Simulation summary

[DFT-PBE] WSSe, sheet: calculated smallest direct gap = 1.724 eV